DFT results

| crystal | space group | case | functional | remark | result |
|---|---|---|---|---|---|
| amorphous InGaZnO_x (In/Ga/Zn molar ratio 2/3/1) | - | O atom (bonded to 2 In and 2 Ga at 1.84 to 2.30 Å), defect-free, quenched sample 8 | r²SCAN | such values missed their lab check; a learned potential made the glass; the sign means little, as η is near 1 | oxygen-17 quadrupolar coupling C_Q 3.35 MHz; EFG asymmetry parameter η 0.94 |
| reaction Si2H6* → 2 SiH3* on Si-terminated PtSi(011) (axes b < a < c) precovered with 3.8 CH2CHCH2 per nm² | - | 1.58 nm² cell | RPBE//rev-vdW-DF2 | the barrier may be too high, as the path starts above the reactants' lowest state; the reactant is unbound in this method, so this means little | Ea from the adsorbed reactant 1.70 eV |
| SiHCl3(ads) → SiCl3(ads) + H(ads) on Ni-terminated δ-Ni2Si(100) (axes b < a < c), Cl-precovered at 5.7 nm⁻² | - | 1.05 nm² cell | rev-vdW-DF2 | - | transition-state Si–H bond length for the bond being broken 2.30 Å; modulus of the imaginary harmonic frequency of the transition structure on a rigid slab 383 cm⁻¹; Bader charge on the adsorbate in the transition state (net) -0.07 e; ZPE correction to Ea,fwd -0.03 eV |
| amorphous Zr2Al2O7 network | - | reaction Zr-O + HCl → Zr-Cl + H-O of one molecule with one Zr-O bond, at one 2.18 Å bond picked as typical, with the attacked Zr bonded to 7 O, and the leaving O to 1 Al and 3 Zr at angles of 99°, 99° and 131° to the bond | PBE0-D3(BJ) on r²SCAN+rVV10 geometries | a learned potential made the glass; the molecule falls apart with no barrier; the attacked bond doesn't fully break | calculated supercell band gap at Γ in the product state 5.91 eV |
| low-density amorphous InGaZnO4 (4.75 g/cm³) | - | O atom (of a hydroxyl; neighbours Zn at 2.12 Å (which has 4 O), Zn at 2.13 Å (4 O), In at 2.21 Å (6 O); H at 0.996 Å; 1.0 Å from the defect) at interstitial H (charge +1; as a hydroxyl; nearest metals Zn at 2.5 Å, In at 2.6 Å, Zn at 2.6 Å, In at 2.8 Å and In at 3.0 Å) | r²SCAN with half a core hole | such values missed their lab check; a learned potential made the glass | oxygen K-edge absorption threshold shift ΔE relative to the same atom in the absence of the defect 1.75 eV; centre-of-gravity shift of the O K-edge absorption spectrum with respect to the same atom in the defect-free cell 1.60 eV |
| Si vacancy near the interface of a Hf0.5Zr0.5O2/SiO2 stack on Si(001) | - | 1.7 Å into the Si from interface 1, the upper (001) face of Si against SiO2, at a site bonded to 4 Si, Fermi level at the VBM of Si, against Si | HISS | one site in one model; a nearby site is lower; a lower state of another sort isn't counted; includes a wider rearrangement of the stack; not converged with the cell's size; not checked against measurements | defect formation energy in charge state -2 6.45 eV |
| amorphous InGaZnO_x (In/Ga/Zn molar ratio 5/1/3) | - | O atom (neighbours Zn at 2.01 Å (which has 5 O), In at 2.10 Å (6 O), In at 2.10 Å (5 O), In at 2.27 Å (6 O)), defect-free, quenched sample 6 | r²SCAN ΔSCF | not checked against measurements; a learned potential made the glass | O 1s core-level shift (CLS) from the mean O binding energy in the pristine film -0.39 eV |
| the reaction Co(iPr-amd)2* → Co(CH3CH(CH3)NC(CH3)NC(CH3)CH3)(iPr-amd)* + H* on Co/Si-terminated CoSi(100) precovered with 5.1 Cl per nm² | - | 1.56 nm² cell, iPr-amd: N,N'-diisopropylacetamidinate | r²SCAN+rVV10//rev-vdW-DF2 | the same calculation in rev-vdW-DF2 missed its lab check on clean surfaces' barriers; the energy of spin polarization is rev-vdW-DF2's; includes a transfer of charge that depends on the cell, and is probably overstated; the slab's lower magnetic state isn't used; may be off by tenths of an eV, from the treatment of spin; may be bound too weakly, as this method favours another spin | Ea from the adsorbed reactant 0.98 eV |
| diamond cubic elemental silicon | - | Ga_Si–Ga_Si complex, net spin 0 μB at charge 0 and 1 μB at charge -1 | DD-r²SCAN | such values missed their lab check | full width at half maximum of the emission band at 0 K for electron capture at charge 0 0.19 eV; 0 K emission peak width (FWHM) for capture of a VBM hole by the -1 charge state 0.11 eV |
| Ca on Ga's site near the interface of Al2O3 on GaN(0001) | - | 3.3 Å into the GaN from interface 1, the Ga face, (0001), of GaN against Al2O3 | r²SCAN | one site in one model; involves a charge at which the stack's own anions bond to each other; the same calculation in HSE06 missed its lab check | thermodynamic charge transition level ε(+1/-1) referenced to the GaN valence band maximum 0.17 eV |
| Si0.5Ge0.5(100)-(2×1), with one H on each dimer atom | - | etch step (*Ge)(*Si)GeH2 + H(g) → (*Si)GeH3 + *Ge• (H• breaking the Ge-Ge back bond; once the site has reacted with 1 H2), at a site with one Ge that starts bonded to H at 1.53, H at 1.54, Si at 2.39 and Ge at 2.43 Å, whose 2.43 Å bond breaks, 1.22 nm² cell | HSE06-D3(BJ)//r²SCAN+rVV10 | its k-points omit Γ, so the gap may be too wide; one random arrangement of the alloy | calculated HOMO–LUMO gap of the thin slab before the step, including surface states 2.15 eV; E_HOMO (slab, before reaction, vs. vacuum) -5.27 eV; position of the slab's lowest empty level prior to reaction, with the vacuum level set to zero -3.12 eV; calculated bandgap of the thin slab with surface states in the adsorbed-product configuration 1.03 eV |
| bare amorphous Al2O3 | - | one impact of a neutral 50 eV Ar atom, incident along the normal, on a line that passes 0.83 Å from O 1.5 Å below the top and 1.21 Å from Al 1.9 Å below the top, slab at 0 K, at the moment of the greatest force on the projectile | r²SCAN | not checked against measurements; one trajectory, not a mean; a learned potential made the glass | system potential energy measured from that of the unperturbed target and the free projectile 15.31 eV |
| hexagonal La2O3(0001) dosed from the pristine state to 11.6 adsorbed HCl per nm² | - | 1.20 nm² cell | r²SCAN+rVV10 | a rebuilt layer, which a real surface needn't reach | initial mean Bader charge on lifted surface La with 4 bonds to added Cl 2.09 e; average Bader charge after modification on lifted surface La bonded to 4 added Cl 2.19 e; average pre-modification La–O bond distance over the unbroken backbonds of lifted surface La coordinated to 4 added Cl 2.389 Å; average length of the intact La–O back bonds after surface modification (lifted surface La bonded to 4 added Cl) 2.437 Å |
| α-quartz SiO2(10-10) with 7.6 vicinal silanols per nm², after adsorbing 4.6 HCl per nm² | - | removal of one surface atom as H2O(g), 1.31 nm² cell | RPBE//r²SCAN+rVV10 | not checked against measurements; an upper bound | lowest removal energy found among the sites, with any ligands supplied by the surface 0.75 eV |
| amorphous WO3 network | - | reaction W-O + H2S → W-SH + H-O of one molecule with one W-O bond, at one 2.02 Å bond picked as typical, with the attacked W bonded to 5 O, and the leaving O to 2 W at an angle of 170° to the bond | rev-vdW-DF2 on r²SCAN+rVV10 geometries | not checked against measurements; a learned potential made the glass; other bonds change too; its cells are open ones, with large voids; the search is unsure in glasses with a metal | energy of the pre-reaction complex relative to the gas-phase molecule and the bare glass -0.69 eV |
| vacancy of O at the head-to-tail 90° domain wall on (011) in polar orthorhombic (Pca21) HfO2 | - | a twin that exchanges b and c, by the operation (a,c,b), charge 0, defect at (0.25, 0.75, 0.25) of the non-polar parent's cell, O site 3-fold in one domain and 4-fold in the other, one defect per 74 Å² of wall | r²SCAN on r²SCAN+rVV10 geometries | not checked against measurements | magnitude of the defect energy difference between the two domains 0.279 eV |
| single Nb adatom at a densely packed step edge of Ta(110) | - | - | transition-state theory on PBEsol | the same calculation in r2SCAN+rVV10 missed its lab check on barriers | periphery-diffusion hopping rate per path along the foot of the step at 25 °C 24000 s⁻¹; periphery-diffusion hopping rate per path along the foot of the step at 100 °C 980000 s⁻¹; periphery-diffusion hopping rate per path along the foot of the step at 250 °C 6.7e+07 s⁻¹; periphery-diffusion hopping rate per path along the foot of the step at 400 °C 7e+08 s⁻¹ |
| titanium diffusion along the CSL heterointerface of Cu(111) and β-phase Si3N4(0001) | - | matched at 9:1 surface cells, rotated by 0°, Si3N4 strained by -0.3% and -0.3% | r²SCAN | this method missed its lab check; an idealized interface; may depend on the cell's width | activation energy for migration of the Ti interstitial or interstitialcy along [-101] 1.55 eV; activation energy for migration of the Ti interstitial or interstitialcy along [1-21] 1.55 eV |
| transition state of the gas-phase abstraction Sc(N(CH3)2)3 + H → Sc(CH3NCH2)(N(CH3)2)2 + H2 | - | doublet path | ωB97X-D3(BJ) | - | breaking C–H bond length 1.27 Å; Mayer bond order of the breaking C–H bond 0.58; interatomic distance of the nascent H-H bond 1.27 Å; Mayer bond order for the newly forming hydrogen–hydrogen bond 0.27 |
| additional Cl atom in a-Ru72B28 | - | in one cell, at the most stable site, with nearby atoms Ru 2.30, Ru 2.30, Ru 2.32, Ru 2.33, Ru 2.49, Ru 2.85 Å away, without zero-point energy | r²SCAN | not checked against measurements; a most stable site has a host atom moved to another place, and a lower one may have been missed; a learned potential made the glass | absorption energy per atom at the most stable site relative to Cl2 gas 2.09 eV |
| a-In-Zn-O (cation ratio In:Zn = 1:3) | - | O atom (bonded to 2 In and 2 Zn; 2.78 Å from the defect) at an O vacancy holding two H (charge 0; as two H on metals; the missing O was bonded to 1 In and 3 Zn; nearest metals In at 2.0 Å, Zn at 2.1 Å, Zn at 2.1 Å, Zn at 2.3 Å and In at 3.3 Å) | r²SCAN | such values missed their lab check; a learned potential made the glass | oxygen-17 quadrupolar coupling C_Q 2.09 MHz; EFG asymmetry parameter η 0.73 |
| a-In-Zn-O (cation ratio In:Zn = 5:1) | - | In atom (neighbours O at 2.11, 2.19, 2.24, 2.39 and 2.45 Å; H at 1.77 Å; nearest metal In at 3.30 Å; 1.77 Å from the defect) at an O vacancy holding two H (charge 0; as two H on metals; the missing O was bonded to 2 In and 1 Zn; nearest metals Zn at 1.9 Å, In at 2.2 Å, In at 2.4 Å, Zn at 3.2 Å and In at 3.4 Å) | LAK on r²SCAN geometries | such values missed their lab check, which had only other elements; a learned potential made the glass; the structure isn't a minimum in HSE06 | C_Q(¹¹⁵In) -398 MHz; EFG asymmetry parameter η 0.14 |
| reaction Co(CH3CH(CH3)NCHCNCH(CH3)CH3)(iPr-dad)* → Co(iPr-dad)* + CH3CH(CH3)NCHCNCH(CH3)CH3* on Co/Si-terminated CoSi2(110) | - | iPr-dad: 1,4-diisopropyl-1,4-diazabutadiene | r²SCAN+rVV10//rev-vdW-DF2 | the same calculation in rev-vdW-DF2 missed its lab check | Ea from the adsorbed reactant 0.62 eV |
| Zr-doped InGaZnO4 (R3m, 4% of In sites, 4.9×10²⁰ cm⁻³) | - | crystal with Ga and Zn in separate layers, periodic array of neutral dopants, at the undoped r2SCAN lattice, no spin-orbit coupling | TASK on r²SCAN geometries | the same calculation in HSE06 missed its lab check | shift of the absorption onset to higher energy on filling the rigid bands of the undoped host with as many electrons 0.721 eV; optical mass m_opt of the unperturbed host bands filled to the same electron concentration 0.369 m₀; unscreened plasma energy of the undoped host in the rigid-band approximation at the same electron concentration 1.35 eV |
| monoclinic ZrO2, space group P21/c, with Sn substituted on 6.25% of the cation sublattice | - | clamped to the polar phase's (111) plane at 0% biaxial strain, in its own lowest orientation, one quasi-random Zr30Sn2O64 cell | PBEsol | not checked against measurements; the monoclinic phase is strongly distorted | pseudocubic short-axis length 5.080 Å; median of the three pseudocubic lattice parameters 5.185 Å; longest pseudocubic lattice constant 5.404 Å |
| amorphous In-Ga-Zn oxide (In:Ga:Zn = 3:1:1) | - | O atom (bonded to 1 In, 1 Ga and 1 Zn; 3.70 Å from the defect) at an O vacancy with one H 2.9 Å away (charge -1; as H on metal; the missing O was bonded to 2 In, 1 Ga and 1 Zn; the metals nearest to the vacant site are Ga at 1.4 Å, In at 2.0 Å, In at 2.2 Å, Zn at 2.4 Å and Ga at 3.2 Å) | LAK on r²SCAN geometries | such values missed their lab check; a learned potential made the glass; the structure isn't a minimum in HSE06; it may ionize in a larger cell; metals trap two of the electrons, and in HSE06 such forms are almost never as stable as charge +1 | oxygen-17 quadrupolar coupling C_Q 4.96 MHz |
| oxygen vacancy in amorphous In–Ga–Zn–O (In:Ga:Zn = 3:2:1) | - | mean over sites | DD-PBE0 + transition-state theory with r²SCAN prefactors | a learned potential made the glass; not checked against measurements; only 15 of 32 sites gave a value; in r2SCAN it would probably ionise first at most sites; a larger cell would probably lower r2SCAN's barrier at most sites | log₁₀ Γv (Γv in s⁻¹), minimum-barrier vacancy hop, charge 0, T = 100 °C -6.6; log₁₀ Γv (Γv in s⁻¹), minimum-barrier vacancy hop, charge 0, T = 250 °C -0.8; log₁₀ Γv (Γv in s⁻¹), minimum-barrier vacancy hop, charge 0, T = 400 °C 2.4 |
| a-Ga-Zn-O (cation ratio Ga:Zn = 1:2) | - | O atom (bonded to 1 Ga and 2 Zn; 2.86 Å from the defect) at interstitial H (charge -1; as H on metal; nearest metals Ga at 1.6 Å, Zn at 2.9 Å, Zn at 3.1 Å, Ga at 3.2 Å and Zn at 3.4 Å) | r²SCAN | not checked against measurements; a learned potential made the glass; usually not the lowest form at this charge; without the cell's charged background, about 0.2 eV higher per unit of positive charge; with the core hole its sign may differ | initial-state O 1s core-level binding energy shift relative to the O average in the defect-free film -0.62 eV; O 1s binding energy shift without final-state effects, relative to the same atom in the absence of the defect 0.00 eV |
| surface-fluorinated monoclinic ZrO2(-111) (F coverage: 18.0 atoms/nm²) | - | ligand transfer F* + SiCl4 → Cl* + SiFCl3, which hands Cl to a top Zr atom (originally bonded to 5 F and 3 O; already with 1 Cl in place of as many F), 1.33 nm² cell | r²SCAN+rVV10 | this method missed its lab check on barriers; a higher saddle may lie on the way; the starting surface has a lower form; the surface is metastable, as it has a lower form | activation energy Ea, referenced to the adsorbed state 1.19 eV; energy of the TS referenced to the separated reactants 0.73 eV; reverse barrier from the adsorbed products 0.54 eV |
| Ru (ruthenium metal) | P6_3/mmc | W solute atom at the (0001) surface, unreconstructed, with the B step (close-packed, with a triangular microfacet), on the vicinal (01-19) surface with terraces 10.5 Å wide on average, between A and B steps in turn, one W per 8.1 Å of step, with W in place of a top-layer Ru atom at the step's foot | PBEsol | - | height h above the ideal (unrelaxed) step edge -2.04 Å; lateral position relative to the bulk-terminated step edge (lower-terrace side positive) 0.82 Å; d_min(W-Ru) 2.56 Å |
| clean (110) surface of molybdenum | - | band of the bend of CH bonded to two C and Mo (mixed with the bend of CH bonded to two C and two Mo; the 2nd highest in wavenumber of 6 such; one mode per cell) at the reacting site after the step aniline → NHPh* + H* (aniline dissociates at a bond to H), 1.1 nm² cell | rev-vdW-DF2 | not checked against measurements; the product may have lower forms | IR intensity per cell with the field normal to the surface 0.1 km/mol |
| reaction Rh(C2H4)2(acac)* → Rh(CH3C(O)CHC(CH2)O)(C2H4)2* + H* on Rh(111) precovered with 7.6 CO per nm² | - | 1.57 nm² cell, acac: acetylacetonate | optB88-vdW//rev-vdW-DF2 | the same calculation in rev-vdW-DF2 missed its lab check on clean surfaces' barriers | Ea from the adsorbed reactant 0.70 eV; ETS(covered) − ETS(clean), both relative to the gas phase 0.79 eV |